Crystal  Space group  Case  Method  Remark  Result
SnGe2STe2  P3m1  -  r²SCAN  -  cell length a 4.153 Å; c-axis length 10.94 Å
(010)-oriented Ba₂HgAsSb surface  P2₁/m, no. 11  7.1 Å film  GGA-PBEsol  -  calculated band gap E_g 0.35 eV
TiS₂  C2/m, no. 12  sheet, 3 layers  r2SCAN+D3(BJ)  -  ionisation energy 6.05 eV
AgSnBi  F4̄3m, no. 216  Hg_Ag center, 1 in 8  GGA-PBEsol  -  energy of substitution 0.20 eV
(110)-oriented Sc₃CoZn₂ surface  P4/mmm, no. 123  6.8 Å film  GGA-PBEsol  -  mean density of states in a window of roughly ±0.2 eV centred on E_F 0.971 states/eV per atom
Mn₃Co₃Si₂  R3m, no. 160  -  GGA-PBEsol  -  single-crystal elastic constant C44 99.32 GPa; Poisson's ratio ν_H in the Hill approximation 0.295; longitudinal acoustic velocity (polycrystalline average) 7.143 km/s; speed of sound (shear waves, polycrystal) 3.854 km/s; θ_D^el 580.9 K
TaIr2Cu  I4/mmm  (100) surface, 4.0 Å film  GGA-PBEsol  -  mean density of states in a window of roughly ±0.2 eV centred on E_F 0.892 states/eV per atom
CoPdNi4  P3m1  -  HSEsol  -  total magnetic moment per atom 0.87 μB per atom
Mn₂ZnC  R3m, no. 160  -  r²SCAN  doubtful  atomic volume 11.3 Å^3/atom
(101̄0)-oriented In₃Se surface  R3̄m, no. 166  6.8 Å film  HISS  -  mean density of states in a window of roughly ±0.2 eV centred on E_F 0.263 states/eV per atom
La₄PdZn  P4/mcc, no. 124  -  PET-OMAD-S (machine-learned potential)  -  lowest optical phonon frequency at Γ (imaginary shown as negative) 15.30 cm^-1
(112̄0)-oriented ordered GaP₀.₅Sb₀.₅ surface  P3m1, no. 156  10.2 Å film  r²SCAN  -  calculated E_g^dir 1.139 eV
GaAlAsSb  R3m  (11-20) surface, 4.2 Å film  HSE03  -  electron affinity χ 3.57 eV
Fe₄Co₂PtNi₉  Pmmm, no. 47  -  r2SCAN+rVV10  -  mean density of states in a window of roughly ±0.4 eV centred on E_F 0.506 states/eV per atom; spin polarization around the Fermi energy -43.06 %; highest spin magnetic moment among all atomic sites 3.214 μ_B
Fr₂MoOCl₅  I4mm, no. 107  -  HSEsol  -  highest spin magnetic moment among all atomic sites 0.478 μ_B
Zr₂Zn₃In₃  Pmmm, no. 47  Hf_Zr center, 1 in 8  HSE  -  mean density of states in a window of roughly ±0.4 eV centred on E_F 0.240 states/eV per atom